LiBa2Cu3Sb4 (space group P-4m2) / r2SCAN / L* (CIELAB colour) 64 / a* value 1 / CIELAB yellow-blue coordinate b* -9 / metric chroma C*ab 10
Pd8Si2Sb (space group C2/m) / r2SCAN / ε2 at 0.5 eV excluding the intraband (Drude) term 53 / ε2 at 0.75 eV excluding the intraband (Drude) term 29 / ε2 at 1 eV excluding the intraband (Drude) term 26 / ε2 at 1.25 eV excluding the intraband (Drude) term 21 / ε2 at 1.5 eV excluding the intraband (Drude) term 20 / ε2 at 2 eV excluding the intraband (Drude) term 17
Ba2YTaS6 (space group R-3m) / r2SCAN+rVV10 shifted to the HSE06 gap / theoretical onset energy in excess of the band gap Eg 0.33 eV / direct optical absorption onset E_onset at 10 μm⁻¹ 2.06 eV / direct absorption coefficient at 589 nm 12 per μm / ideal PCE at 0.5 μm absorber thickness (direct transitions only) 23.3 %
RbBa2PuO6 (space group P21/c) / r2SCAN / average volume per atom 18.5 Å³/atom
La2FeAgN (space group P4/mmm) / r2SCAN / formation enthalpy -0.65 eV per atom
ScZrIn6 (space group P4/mmm) / r2SCAN / Sc 3d projected DOS at the Fermi level (states/eV per Sc atom) 0.47 / Zr 4d projected DOS at the Fermi level (states/eV per Zr atom) 0.57 / In 5s projected DOS at the Fermi level (states/eV per In atom) 0.099 / In 5p projected DOS at the Fermi level (states/eV per In atom) 0.17
Cu7AlSe8 (space group C2) / r2SCAN / average atomic basin volume of copper from Bader analysis 14.3 Å^3 / average atomic basin volume of aluminum from Bader analysis 6.4 Å^3 / average atomic basin volume of selenium from Bader analysis 27.7 Å^3
EuMnOSe (space group Cmc21), europium-151 Mössbauer spectra / r2SCAN / Eu Mössbauer isomer shift with respect to EuF3 -11.4 mm/s / Eu Mössbauer quadrupole coupling constant e²qQ -18.70 mm/s / electric field gradient (EFG) Vzz at europium nuclei -14.9 ×10²¹ V/m² / EFG asymmetry (Eu) 0.75
Mg5In2Sn2 (space group C2/m) / r2SCAN / C_abs/V of a small sphere in water (400–700 nm) 8.6 μm²/μm³ / C_abs/V of a small sphere in water (700–1350 nm) 3.2 μm²/μm³
Na3U2TiN6 (space group C2/m) / HSE06 / theoretical min. direct gap 1.92 eV
Y3Ru2Sn (space group P4/mmm) / r2SCAN / wavelength of the reflectance dip 530 nm / dip reflectance 46 %
Mg3PuN4 (space group P2/c) / r2SCAN / formation enthalpy -1.04 eV per atom
Pd3Pt4Sb (space group I4/mmm) / r2SCAN / formation enthalpy -0.16 eV per atom
Li2SrNpCl8 (space group P2/m) / r2SCAN+rVV10 / CBM effective mass 21.00 m₀
PbHSe (space group P21/c) / r2SCAN+rVV10 / H–H nearest-neighbor distance 0.75 angstrom / distance between the nearest lead and selenium atoms 2.80 angstrom
KBa2PaSe5 (space group Immm) / r2SCAN+rVV10 / hole effective mass along the b axis 0.41 m₀ / c-axis hole effective mass 6.4 m₀ / a-axis hole effective mass 7.0 m₀
Zn11GaSn (space group C2/m) / r2SCAN / mean Bader charge on zinc atoms -0.01 e / mean Bader charge on gallium atoms -0.18 e / mean Bader charge on tin atoms 0.32 e
AcPuO4(OH)2 (space group P-1) / r2SCAN / formation enthalpy -2.36 eV per atom
Ni2Pd (space group Fd-3m) / r2SCAN / electric field gradient (EFG) Vzz at nickel nuclei 0.66 ×10²¹ V/m² / EFG asymmetry (Ni) 0.00 / size of the Ni NMR quadrupolar coupling CQ 2.57 MHz / highest nuclear quadrupole resonance frequency of nickel 1.28 MHz / electric field gradient (EFG) Vzz at palladium nuclei 0.00 ×10²¹ V/m²
NbMo (space group Cmmm) / r2SCAN / formation enthalpy -0.08 eV per atom
ThFe2Al10 (space group Cmcm) / r2SCAN / highest spin moment in any atom-centred sphere 1.03 μB / average spin splitting in the highest 1 eV of occupied states 0.031 eV / average spin splitting within 1 eV above the conduction band minimum 0.039 eV / min E(other magnetic orders) − min E(altermagnetic orders) -5.2 meV per magnetic atom
La5Ni2In (space group I4/mcm) / r2SCAN / formation enthalpy -0.32 eV per atom
Ca5Ag2 (space group C2/c) / r2SCAN / formation enthalpy -0.20 eV per atom
C8H8Cl2N2 (space group P21/c) / r2SCAN+rVV10 / effective electron mass in the b direction 4.5 m₀ / electron effective mass along a direction 22° from [101] 4.7 m₀ / electron effective mass along a direction 16° from [10−1] 41 m₀